formula & symmetry & system & theory & remark & ⟨d(Al–O)⟩ over 3 O neighbors of the defect Al [Å] & bond length r(O–Ga) in the defect centre [Å] \\
\hline
InGaZnO4 & P2/m & O_{i}–Al_{Ga}, Ga and Zn ordered in rows, charge -2, C1 symmetry & RPBE at r²SCAN's lattice & the structure may be metastable in r2SCAN & 1.794 & 1.879 \\